DFT results

## CsRbSc4Hf6N12 (P2/m)
r²SCAN results
B0: 173 GPa